compound	symmetry	case	lab value	theory	result
TaNb3O8	C2/m	-	-	r2SCAN	density of states within about 0.4 eV of the Fermi level 0.439 states/eV per atom
ordered AlP0.5Sb0.5	P3m1	(11-20) face, 10.2 Å film	-	r2SCAN	mean distance to the nearest neighbour 2.420 Å; distance between the film's outermost nuclei 9.168 Å; shortest distance between two atoms 2.302 Å
V2AlC MAX phase	P63/mmc	(10-10) face, 7.6 Å film	-	PBE	work function 4.0 eV
zincblende BeSe	F-43m	-	band gap 4.2 eV	HSE06@PBE	theoretical band gap 3.4 eV